When Zn2SnSiN4 (#82) (temperature: 300 K) is calculated with r²SCAN, the grain-interior phonon thermal conductivity parallel to a at 100 nm grain size is 13 W/(m K), the b-axis lattice thermal conductivity of a single 100 nm grain is 13 W/(m K) and the single-grain lattice thermal conductivity κl (c axis, 100 nm grain) is 12 W/(m K).